Calculated properties

crystal; space group; functional; avg. distance from Li to its 8 NNs [Å]
LiMg2Ir3Ni3Ga3; Imm2; DFT (r2SCAN); 2.522